First-principles data

a-Ta3N5, reaction Ta-N + H2 → Ta-H + H-N of one molecule with one Ta-N bond, for one representative 2.18 Å Ta–N bond, attacked Ta coordinated by 6 N, leaving N by 3 Ta, at 92° and 95° to the breaking bond by transition-state theory on r2SCAN+rVV10 (remark: not checked against measurements; a learned potential made the glass; may be several orders of magnitude too high; the search is unsure in glasses with a metal; includes the molecule's move from another atom, where it may react more easily; the attacked bond doesn't fully break; no tunnelling or back reaction) => log10 of the rate constant in s⁻¹ (once the molecule is beside the bond, 25 °C) 4.1
one In atom on suspended single-layer 1H-WSe2 with two vertically aligned Se vacancies, one per face by RPBE on r2SCAN+rVV10 geometries (remark: the same calculation in r2SCAN+rVV10 missed its lab check) => energy relative to an adatom on the pristine sheet (at its deepest site) -1.01 eV
reaction Ir(EtCp)* + H* → Ir* + EtCpH* on Ir(100), EtCpH: 1-ethylcyclopentadiene by r2SCAN+rVV10//rev-vdW-DF2 (remark: the same calculation in rev-vdW-DF2 missed its lab check; only an estimate, as no saddle converged) => activation barrier from the separately adsorbed reactants 3.36 eV
nitrogen vacancy with an added chlorine atom near the interface of SiO2 deposited on GaN(1-100), distance from interface 1 into the GaN: 0.5 Å by DFT-HSE06 (remark: one site in one model; includes a wider rearrangement of the stack; not checked against measurements) => binding energy (positive if bound) relative to a free Cl atom (charge +2 before and after) 3.30 eV
α-cristobalite SiO2(101) with 4.9 single silanols per nm², C atom (in a molecule with no bond to the surface; bonded to H, C and 2 Co) of intact adsorbed dicobalt hexacarbonyl tert-butylacetylene, coverage 0.61 per nm² by r2SCAN ΔSCF on r2SCAN+rVV10 geometries (remark: not checked against measurements) => core-level C 1s binding-energy shift (relative to C bonded to H, C and 2 Co in gaseous CCTBA) -0.49 eV, initial-state part of the C 1s shift (relative to C bonded to H, C and 2 Co in gaseous CCTBA) 0.09 eV, final-state (screening) part of the C 1s shift (relative to C bonded to H, C and 2 Co in gaseous CCTBA) -0.58 eV
the aqueous cleavage of the Si-O bond of Si(OSiH3)(OH)2-OH (a cluster model of SiO2) by OH⁻, 3 further explicit waters, etchant at 1 mol/L, associative path by ωB97M-V/SMD//B3LYP-D4 (remark: this method missed its lab check) => gas-phase electronic part of the Gibbs energy barrier at 25 °C 29.0 kJ/mol, continuum solvation part of the Gibbs energy barrier at 25 °C 22.1 kJ/mol, zero-point part of the Gibbs energy barrier at 25 °C -1.5 kJ/mol, thermal enthalpy part of the Gibbs energy barrier at 25 °C -2.7 kJ/mol, entropic (-TΔS) part of the Gibbs energy barrier at 25 °C 7.0 kJ/mol
Ge(100)-(2×1) with two H atoms per dimer, one at each end, Si atom (in C4H12NSi; bonded to 2 H and N, and to Ge of the surface) of the adsorbed product of the step Ge-H* + SiH2(NEt2)2 → Ge-SiH2(NEt2)* + HNEt2, 0.78 nm⁻² coverage by r2SCAN+rVV10 (remark: the product may have lower forms) => bond length Si-H 1.49 Å, bond length Si-N 1.71 Å, bond length Si-Ge (to the surface) 2.40 Å, height above the adsorbate-free surface's top heavy atom 2.2 Å
hexagonal B2Zr in No. 191, O bound to the B vacancy by r2SCAN+rVV10 on rescaled r2SCAN geometries (remark: not checked against measurements) => log10 of the vacancies per host atom needed to trap half of the O (100 °C) -43.2, log10 of the vacancies per host atom needed to trap half of the O (400 °C) -24.2, log10 of the vacancies per host atom needed to trap half of the O (800 °C) -15.3
W adatom on freestanding monolayer 2H-WSe2 under 4% biaxial tensile strain by rev-vdW-DF2 (remark: the adatom has sunk in, nearly as a split interstitial; the same atoms are lower as another defect; such values missed their lab check) => transition level above valence band (+1/0) -0.01 eV, transition level below conduction band (+1/0) 1.10 eV, transition level relative to the vacuum level (+1/0) -5.43 eV
Pd_Si defect 2.3 Å beneath the Mo/Si-terminated tetragonal MoSi2(110) surface by rev-vdW-DF2 (remark: this method missed its lab check on pure metals) => substitution energy (Pd taken from solid Pd, Si returned to solid Si) 2.07 eV, segregation energy (from the like site 4.5 Å deep, negative if this site is favored) -0.18 eV
amorphous oxide with a metal composition of In:Ga:Zn = 4:1:1, In atom (with a share of the trapped electrons; neighbours O at 2.10, 2.13, 2.18 and 2.47 Å; H at 2.29 Å; nearest metal In at 3.18 Å; 1.85 Å from the defect) at an O vacancy holding one H (charge -1; as H on metal; the missing O was bonded to 4 In; nearest metals In at 1.9 Å, In at 1.9 Å, In at 2.2 Å, In at 2.7 Å and In at 3.9 Å) by HSE06 ΔSCF on r2SCAN geometries (remark: not checked against measurements; a learned potential made the glass; it may ionize in a larger cell; metals trap two of the electrons, and in HSE06 such forms are almost never as stable as charge +1; without the cell's charged background, about 0.2 eV higher per unit of positive charge) => core-level In 3d binding-energy shift (relative to its element's mean in the defect-free film) -0.23 eV
aqueous [Fe(C2H5O7P2)(H2O)4]⁻, octahedral, quintet, ligand bound by 2 phosphoryl O, protonated at alcohol O and phosphoryl O; ligand, in any protonation state: 1-hydroxyethane-1,1-diphosphonate by B3LYP-D4/C-PCM with 12 explicit outer waters => mean bond length from Fe to the ligand's phosphoryl O 2.132 Å, mean bond length from Fe to water 2.196 Å, number of hydrogen bonds donated to the outer waters 5, number of hydrogen bonds accepted from the outer waters 10
transition state for the gas-phase protolysis reaction Rh(CH2CHCH2)3 + CH3SH → Rh(CH2CHCH2)2(CH3S) + CH3CHCH2, via the spin-singlet route by ωB97X-D3(BJ) => H-C distance (forming bond) 1.43 Å, H-C Mayer bond order (forming bond) 0.44
Cl-covered Rh(111) at a coverage of 4.0 Cl atoms/nm², starting from the clean surface, 0.75 nm² surface cell by r2SCAN+rVV10 (remark: from a provisional projection; r2SCAN+rVV10's magnetism here may be an artefact) => mean ICOHP of the intact back bonds to Rh before the modification (surface Rh bonded to 1 Cl of the added atoms) -1.27 eV, mean ICOHP of the intact back bonds to Rh after the modification (surface Rh bonded to 1 Cl of the added atoms) -1.21 eV
anatase O2Ti, N-N pair (N_{O}–N_{O}), charge +1, spin 1/2, about Cs symmetry, nucleus: Ti with 4 O at 1.84 to 1.93 Å and 2 N at 1.90 to 2.23 Å, 2.23 Å from the atom with the most spin by PBEsol on HSE06 geometries (remark: this charge is never the stable one) => net spin on the atom (in its Voronoi cell) 0.019 electrons
reaction Ru(dmpd)2* → Ru(dmpd)* + dmpd* on Ru(10-15) precovered with 1.2 dmpd per nm², 1.69 nm² cell, dmpd: 2,4-dimethylpentadienyl by r2SCAN+rVV10//rev-vdW-DF2 (remark: the same calculation in rev-vdW-DF2 missed its lab check on clean surfaces' barriers; a lower path may have been missed; the saddle is mainly another motion than the bond's breaking; DFT didn't follow the whole path) => energy of the transition state relative to the gas-phase reactant -3.30 eV
AlH2Br on Al-terminated D0₂₃-ZrAl3(110) by optB88-vdW//rev-vdW-DF2 (remark: the same calculation in rev-vdW-DF2 missed its lab check on binding energies) => harmonic free energy of adsorption at 10 Pa (200 °C) -0.83 eV, harmonic free energy of adsorption at 10 Pa (300 °C) -0.57 eV, harmonic free energy of adsorption at 10 Pa (400 °C) -0.31 eV
orthorhombic AsGeSe in No. 52, Bi substituting for Se by DFT-HSE06 (remark: not checked against measurements) => zero phonon line (hole capture at charge -1) 1.53 eV, relaxation energy (hole capture at charge -1) 0.15 eV, mean phonon energy (hole capture at charge -1) 23 meV, lower bound on the Huang Rhys factor (hole capture at charge -1) 6.3, classical barrier to nonradiative capture (hole capture at charge -1) 3.22 eV, emission peak if radiative (hole capture at charge -1) 1.38 eV
hexagonal GaN, N antisite on the Ga site, charge +3, Cs symmetry, local vibrational mode: the 3rd highest of 6 by DFT-r2SCAN => isotope shift of the harmonic wavenumber (¹⁵N in place of ¹⁴N at the defect's N) -3.7 cm-1
H2PO4⁻-mediated Ti–O bond scission in the TiO2 model cluster Ti(OH)3-OTi(OH)3 in water, microsolvated by 3 extra waters, 1 mol/L etchant, metal binds the entering ligand first by LC-ωPBE-D3(BJ)/SMD//B3LYP-D4 (remark: this method missed its lab check; the metal has fewer neighbors than in many solids, so may react far more easily than its film; the metal may hold too few waters; ωB97M-V's barriers on metals are below measured ones; forms with a further bridge, which can be much lower, were left out) => Gibbs energy barrier at 25 °C (largest rise from the reactants or any minimum reached first, even off the path) 51.0 kJ/mol, log10 of the Eyring rate per bond in s⁻¹ (25 °C, 1 mol/L of etchant) 3.9
ordered Hf0.5Zr0.5O2 in No. 7, C-Sr pair (C_{O}–Sr_{Hf}), polar orthorhombic phase, Hf and Zr in alternate (001) planes, charge -1, spin 1/2, on the O site with 2 Hf and 1 Zr at a mean 2.11 Å, about C1 symmetry, nucleus: Hf with 7 O at 1.99 to 2.60 Å and 1 C at 2.17 Å, 2.17 Å from the atom with the most spin by DD-PBE0 on HSE06 geometries (remark: the isotropic part lacks core polarization) => isotropic ¹⁷⁷Hf hyperfine coupling a 7.70 MHz, axial ¹⁷⁷Hf hyperfine coupling b (A∥ = a + 2b) 3.39 MHz
gaseous Ge(MeCp)2, name: bis(methylcyclopentadienyl)germanium by binary-encounter-Bethe (BEB) theory on G0W0 levels//ωB97X-D3(BJ) (remark: not checked against measurements) => electron energy at the peak of the ionization cross section 68 eV
single Os atom adsorbed on monolayer 1T-ZrS2 by HSE06//r2SCAN+rVV10 (remark: the same calculation in r2SCAN+rVV10 missed its lab check on barriers; assumes that the spin changes freely along the path) => hopping diffusion barrier in the easiest direction 0.927 eV
monoclinic HfO2 in P21/c, W on Hf's site next to interstitial H, net spin 1 μB at charge -2 and 0 μB at charge -3 by HISS => mass-weighted displacement ΔQ between the charge states (-2/-3) 2.59 amu^½ Å, largest displacement of an atom between the charge states (-2/-3) 0.19 Å
silicon (100) surface in the 2×1 reconstruction with one hydrogen atom at each end of every dimer, etch step (*Si)2(*SiH)Si• + CCl4(g) → (*Si)2(*SiH)SiCl + CCl3(g) (the dangling bond taking Cl from CCl4), 1.18 nm² surface cell by r2SCAN+rVV10 (remark: this method missed its lab check on barriers; no saddle was found; semilocal DFT tends to lower or remove radicals' barriers; the barrier from the intact adsorbed state is unknown) => activation barrier (from the start of the path) 0.00 eV, overall barrier (largest rise from any state to a later one, desorption included) 0.21 eV
sapphire (Al2O3), Cl-Y pair (Cl_{O}–Y_{Al}), charge 0, spin 1/2, about C1 symmetry, nucleus: O with 3 Al at 1.83 to 1.97 Å and 1 Y at 2.35 Å, 2.35 Å from the atom with the most spin by DFT-HSE06 (remark: this charge is never the stable one) => isotropic ¹⁷O hyperfine coupling a -13.6 MHz, axial ¹⁷O hyperfine coupling b (A∥ = a + 2b) -2.17 MHz, quadrupole coupling eQVzz/h of ¹⁷O 2.94 MHz, field-gradient asymmetry η 0.68, net spin on the atom (in its Voronoi cell) 0.038 electrons, net s spin on the atom (in its PAW sphere) 0.001 electrons
cubic Al3Sc in No. 221, randomly distributed substitutional Cu on Al sites, 5.8 defects per 100 lattice sites, i.e. 8% of the Al sublattice, static lattice, directionally averaged by r2SCAN + Kubo-Greenwood on PBEsol geometries => residual resistivity 23.6 μΩ cm, residual resistivity per defect concentration 4.1 μΩ cm per % of sites
gas-phase silylation Cu(hfac)(cod) + SiH4 → Cu(SiH3)(cod) + Hhfac, Hhfac: hexafluoroacetylacetone (enol), cod: 1,5-cyclooctadiene, hfac: hexafluoroacetylacetonate by PW6B95-D3(BJ)//ωB97X-D3(BJ) (remark: not checked against measurements; the saddle lies below the separated products) => activation enthalpy at 298 K (from separated reactants, singlet path) 120.0 kJ/mol
cubic In2O3, N-Ti pair (N_{O}–Ti_{In}), charge +2, on the In site with 6 O at 2.13 to 2.23 Å, atom: O with 1 N at 1.51 Å, 1 Ti at 1.99 Å and 2 In at 2.46 to 2.48 Å, 1.5 Å from the defect by PBEsol ΔSCF on r2SCAN geometries (remark: such values missed their lab check) => core-level O 1s binding-energy shift (relative to the perfect crystal) 2.46 eV
one H dopant atom occupying a lattice site in the surface plane of FM Co(0001), H relaxed to one side of the vacancy, including the energy of vacancy formation by rev-vdW-DF2 (remark: metastable, as the impurity lies lower away from the site) => height of H above the clean surface's top atoms 0.95 Å, displacement of H from the lattice site 1.84 Å, distance from H to the nearest Co 1.66 Å, Bader charge of H -0.26 e, change in the slab's magnetic moment -1.7 μB, largest displacement of a host atom 0.04 Å
reaction Ni(EtCp)2* → Ni(cyclo[C(CHCH3)CHCHCHCH])(EtCp)* + H* on Ni/Si-terminated NiSi(010) (axes b < a < c) by r2SCAN+rVV10//rev-vdW-DF2 (remark: the same calculation in rev-vdW-DF2 missed its lab check) => activation barrier from the adsorbed reactant 0.80 eV, energy of the transition state relative to the gas-phase reactant -1.57 eV
amorphous oxide with a metal composition of In:Ga:Zn = 10:1:1, Zn atom (bonded to 4 O; 3.56 Å from the defect) at interstitial H (charge -1; as a hydroxyl; nearest metals In at 2.3 Å, Zn at 2.4 Å, In at 2.5 Å, In at 2.7 Å and In at 2.9 Å) by LAK on r2SCAN geometries (remark: such values missed their lab check; a learned potential made the glass; it may ionize in a larger cell; metals trap two of the electrons, and in HSE06 such forms are almost never as stable as charge +1; includes a lasting rearrangement of the glass) => quadrupole coupling C_Q of ⁶⁷Zn 18.3 MHz